DFT results

* RePtFe2 intermetallic [C2/m]: MS-PBEl (remark: not the ground state; doubtful: it includes the strain energy of another functional's geometry) formation energy referenced to the Pmma phases of ReFe and PtFe 133.2 meV/atom